Computed values

[PBEsol + Boltzmann transport] ScPtGa [Pnma] (remark: the same calculation in r2SCAN missed its lab check): electron mean free path λ along a at 295 K, from the ρλ product and the phonon-limited resistivity = 4.01 nm, electron mean free path in the b direction at 295 K, as the ρλ product over the electron-phonon resistivity = 4.88 nm, electron mean free path λ along c at 295 K, from the ρλ product and the phonon-limited resistivity = 5.34 nm, a-axis electron mean free path at 295 K (current-weighted average) = 4.65 nm, current-weighted electron MFP along b at 295 K = 5.34 nm, current-weighted electron mean free path along the c axis at 295 K = 6.09 nm